[rev-vdW-DF2] the reaction CCHCH(O)CH2CC* + O* → CCCH2CH(O)CC* + OH* on W(110) (remark: not checked against measurements): energy of reaction with all species adsorbed separately = 1.09 eV